Within r²SCAN, Ti-site Zr (Zr_Ti) in TiNb3C2As2 (#156) (1 in 4) is found to have a substitution energy of 0.0 eV.
Zn-site Cd (Cd_Zn) in BaAuZn2Si (#107) (1 in 10) was studied in r2SCAN+SOC (remark: doubtful: it includes the strain energy of another functional's geometry), where its substitution energy equals 0.1 eV.
Within PBEsol, Cd-site Al (Al_Cd) in ordered Cd0.25Zn0.75Te (#1) (1 in 4) (remark: doubtful) is found to have a substitution energy of 0.8 eV.
Pt-site Ga (Ga_Pt) in PtZn7 (#225) (1 in 4) was studied in GAM, where its substitution energy equals 1.4 eV.
Within PET-OMat-S (machine-learned potential), Zn-site Ga (Ga_Zn) (4-fold site) in Ba2Zn3In2 (#12) (1 in 12) is found to have a substitution energy of -0.3 eV.
P-site Si (Si_P) in BeGePAs (#9) (1 in 8) was studied in r²SCAN, where its substitution energy equals 1.8 eV.
Within HSE06, In substituting for Au in Sr3Au2 (R-3) (1 in 12) is found to have a substitution energy of 0.9 eV.
Within PBEsol, Cr-site Ti (Ti_Cr) in Cr2Pd9Zn (#123) (1 in 8) (remark: not the ground state) is found to have a substitution energy of -2.6 eV.
Within MS-PBEl, In-site Cd (Cd_In) in CsCl-type RhIn (#221) (1 in 16) (remark: doubtful: it includes the strain energy of another functional's geometry) is found to have a substitution energy of 0.3 eV.
Ni-site Cu (Cu_Ni) in nickel trialuminide (#47) (1 in 8) was studied in PET-OMat-S (machine-learned potential), where its substitution energy equals 0.9 eV.
Si-site Ga (Ga_Si) (site 6 of 9) in ordered Ge2.5Si4.5C (#8) (1 in 27) was studied in PBEsol, where its substitution energy equals 0.7 eV.
Al substituting for B in Tl3BS3 (P21/m) (1 in 4) was studied in HSE06 (remark: doubtful: it includes the strain energy of another functional's geometry), where its substitution energy equals -0.9 eV.
Within PBEsol, Ru-site Au (Au_Ru) in YRuP (#189) (1 in 9) is found to have a substitution energy of 0.6 eV.
Within PBEsol, O-site F (F_O) in Ba2LaRuO6 (#148) (1 in 18) (remark: not the ground state) is found to have a substitution energy of -1.3 eV.
Within PBEsol, Hg-site Ga (Ga_Hg) (site 1 of 3) in Cd3Hg3S5Se (#1) (1 in 9) is found to have a substitution energy of -0.7 eV.
Within rev-vdW-DF2, Y substituting for Hf in HfZrTiTe6 (P3m1) (1 in 4) (remark: doubtful: it includes the strain energy of another functional's geometry) is found to have a substitution energy of -0.8 eV.
Within r²SCAN, Ir-site Co (Co_Ir) in CrIr3 (#221) (1 in 24) (remark: doubtful: it includes the strain energy of another functional's geometry) is found to have a substitution energy of 0.6 eV.
As substituting for Sb in Lu3Au3Sb4 (I-43d) (1 in 16) was studied in PBEsol, where its substitution energy equals 0.1 eV.
Within r2SCAN+SOC, Zr-site Hf (Hf_Zr) in Zr6PtPd (#200) (1 in 24) (remark: doubtful: it includes the strain energy of another functional's geometry) is found to have a substitution energy of 0.1 eV.
Within LDA, Ru-site Pd (Pd_Ru) in YRuSi (#129) (1 in 8) (remark: doubtful: it includes the strain energy of another functional's geometry) is found to have a substitution energy of -0.5 eV.
Within r2SCAN+D4, I-site Br (Br_I) in Cd2P3I (#15) (1 in 6) is found to have a substitution energy of -0.4 eV.
Within PBEsol, Te substituting for S (site 5 of 5) in Mg2Pb5S5Se2 (Cm) (1 in 15) is found to have a substitution energy of 0.9 eV.
Au-site Hg (Hg_Au) (site 2 of 3) in Au3Cu (#12) (1 in 24) was studied in PET-OMAD-S (machine-learned potential), where its substitution energy equals 0.2 eV.
Within PBEsol, Al substituting for Hg in HgB4O7 (Pmn21) (1 in 4) is found to have a substitution energy of -3.6 eV.